Crystal; Symmetry; Method; Lowest zone-center optical phonon frequency (negative if imaginary) [1/cm]
Cd2ZnTe3; Imm2; r2SCAN meta-GGA; 34.53